DFT results

Compound & Symmetry & Functional & Result \\
\hline
Mg2(SeO3)F2 & Pnma & r²SCAN & avg. Bader vol. (Mg) 4.7 Å^3; avg. Bader vol. (Se) 14.0 Å^3; avg. Bader vol. (O) 14.4 Å^3; avg. Bader vol. (F) 13.7 Å^3 \\
triclinic Ba8SrCa3W4O24 & P-1 & r²SCAN & avg. Bader vol. (Ba) 23.2 Å^3; avg. Bader vol. (Sr) 15.0 Å^3; avg. Bader vol. (Ca) 11.0 Å^3; avg. Bader vol. (W) 8.5 Å^3; avg. Bader vol. (O) 14.0 Å^3 \\
Ca3NiPd2Pt6 & R-3m & r²SCAN & avg. Bader vol. (Ca) 12.8 Å^3; avg. Bader vol. (Ni) 13.0 Å^3; avg. Bader vol. (Pd) 17.9 Å^3; avg. Bader vol. (Pt) 21.2 Å^3 \\
La2AuS4 & P21/c & r²SCAN & avg. Bader vol. (La) 20.6 Å^3; avg. Bader vol. (Au) 22.7 Å^3; avg. Bader vol. (S) 24.6 Å^3 \\
La5ScAg6 & Immm & r²SCAN & avg. Bader vol. (La) 24.8 Å^3; avg. Bader vol. (Sc) 13.1 Å^3; avg. Bader vol. (Ag) 29.7 Å^3 \\
monoclinic CuCo2F9 & C2 & r2SCAN+U & avg. Bader vol. (Cu) 7.0 Å^3; avg. Bader vol. (Co) 7.0 Å^3; avg. Bader vol. (F) 14.4 Å^3 \\
Zr2SbAs & P63/mmc & r²SCAN & avg. Bader vol. (Zr) 15.3 Å^3; avg. Bader vol. (Sb) 32.6 Å^3; avg. Bader vol. (As) 26.4 Å^3 \\
monoclinic Cs2Cu2US4 & C2/m & r2SCAN+rVV10 & avg. Bader vol. (Cs) 34.1 Å^3; avg. Bader vol. (Cu) 13.2 Å^3; avg. Bader vol. (U) 19.4 Å^3; avg. Bader vol. (S) 26.9 Å^3 \\
triclinic CrTa2F12 & P-1 & r2SCAN+U+rVV10 & avg. Bader vol. (Cr) 10.4 Å^3; avg. Bader vol. (Ta) 8.8 Å^3; avg. Bader vol. (F) 14.6 Å^3 \\
rhombohedral KCoF6 & R-3m & r2SCAN+U & avg. Bader vol. (K) 18.5 Å^3; avg. Bader vol. (Co) 5.7 Å^3; avg. Bader vol. (F) 14.3 Å^3 \\
PaWO4 & I-4m2 & r2SCAN+U & avg. Bader vol. (Pa) 16.1 Å^3; avg. Bader vol. (W) 14.0 Å^3; avg. Bader vol. (O) 15.5 Å^3 \\
orthorhombic PrSi2P6 & Cmc21 & r²SCAN & avg. Bader vol. (Pr) 20.9 Å^3; avg. Bader vol. (Si) 8.6 Å^3; avg. Bader vol. (P) 24.7 Å^3 \\
Cu3Ti4O12 & Im-3 & r²SCAN & avg. Bader vol. (Cu) 8.6 Å^3; avg. Bader vol. (Ti) 6.9 Å^3; avg. Bader vol. (O) 11.8 Å^3 \\
monoclinic Na3AgHf2Se6 & C2/m & r²SCAN & avg. Bader vol. (Na) 9.5 Å^3; avg. Bader vol. (Ag) 20.0 Å^3; avg. Bader vol. (Hf) 13.4 Å^3; avg. Bader vol. (Se) 34.2 Å^3 \\
Pd5Pt6Sb & Immm & r²SCAN & avg. Bader vol. (Pd) 14.2 Å^3; avg. Bader vol. (Pt) 16.6 Å^3; avg. Bader vol. (Sb) 14.8 Å^3 \\
orthorhombic LaRu2AsN & Cmcm & r²SCAN & avg. Bader vol. (La) 19.4 Å^3; avg. Bader vol. (Ru) 16.6 Å^3; avg. Bader vol. (As) 16.8 Å^3; avg. Bader vol. (N) 11.5 Å^3 \\
Sr3Pb(CO3)4 & R32 & r²SCAN & avg. Bader vol. (Sr) 17.8 Å^3; avg. Bader vol. (Pb) 23.4 Å^3; avg. Bader vol. (C) 3.5 Å^3; avg. Bader vol. (O) 17.0 Å^3 \\
tetragonal Pd2RhSn & P4/mmm & r²SCAN & avg. Bader vol. (Pd) 15.8 Å^3; avg. Bader vol. (Rh) 16.2 Å^3; avg. Bader vol. (Sn) 15.0 Å^3 \\
Ti2V3Ni & R-3m & r²SCAN & avg. Bader vol. (Ti) 11.5 Å^3; avg. Bader vol. (V) 14.6 Å^3; avg. Bader vol. (Ni) 17.8 Å^3 \\
MgIrCuIn & F-43m & r²SCAN & avg. Bader vol. (Mg) 5.3 Å^3; avg. Bader vol. (Ir) 26.2 Å^3; avg. Bader vol. (Cu) 15.2 Å^3; avg. Bader vol. (In) 16.4 Å^3 \\
tetragonal URhGa5 & P4/mmm & r²SCAN & avg. Bader vol. (U) 20.7 Å^3; avg. Bader vol. (Rh) 19.5 Å^3; avg. Bader vol. (Ga) 17.3 Å^3 \\
C6H10N4 & P21/c & r2SCAN+rVV10 & avg. Bader vol. (C) 8.9 Å^3; avg. Bader vol. (H) 3.7 Å^3; avg. Bader vol. (N) 14.8 Å^3 \\
monoclinic CsSb2 & C2/m & r2SCAN+rVV10 & avg. Bader vol. (Cs) 40.0 Å^3; avg. Bader vol. (Sb) 39.5 Å^3 \\
tetragonal Hf2ZrCo2 & P4/mbm & r²SCAN & avg. Bader vol. (Hf) 15.3 Å^3; avg. Bader vol. (Zr) 17.8 Å^3; avg. Bader vol. (Co) 19.0 Å^3 \\